Computed values

According to rev-vdW-DF2, subsurface interstitial P under the Si/Ti-terminated C54-TiSi2(131) surface (axes a < b < c, 1.4 P atoms/nm², most stable site up to 2.15 Å deep) (remark: a host atom moved far off its site; metastable, as a structure with a displaced host atom lies over 1 eV lower) has a Δz of P from the topmost clean-surface atoms (positive outward) of -1.21 Å, a shortest d(P–Si) of 2.29 Å, a shortest d(P–Ti) of 2.30 Å and a P Bader charge of -1.24 e.